First-principles data

scheelite-type TcAgO4 was studied in DFT (r2SCAN), where its elastic constant (C11) equals 70.6 GPa, its elastic constant (C12) equals 32.7 GPa, its elastic constant (C13) equals 44.0 GPa, its elastic constant (C33) equals 67.5 GPa, its elastic constant (C44) equals 12.8 GPa and its elastic constant (C66) equals 14.1 GPa. Within DFT (r2SCAN), AuScSnS3 (Pnma) is found to have an elastic constant (C11) of 71.9 GPa, an elastic constant (C12) of 35.3 GPa, an elastic constant (C13) of 30.1 GPa, an elastic constant (C22) of 88.0 GPa, an elastic constant (C23) of 28.9 GPa and an elastic constant (C33) of 146 GPa. Within DFT (r2SCAN), Fe4ZrCaSi4 (P4/mmm) is found to have an elastic constant (C11) of 163 GPa, an elastic constant (C12) of 120 GPa, an elastic constant (C13) of 82.7 GPa, an elastic constant (C33) of 227 GPa, an elastic constant (C44) of 82.4 GPa and an elastic constant (C66) of 96.8 GPa. AuHfSi (C2/m) was studied in DFT (r2SCAN), where its elastic constant (C44) equals 73.9 GPa, its elastic constant (C55) equals 66.0 GPa, its elastic constant (C66) equals 59.1 GPa, its elastic constant (C15) equals -12.3 GPa, its elastic constant (C25) equals 9.7 GPa and its elastic constant (C35) equals -5.7 GPa.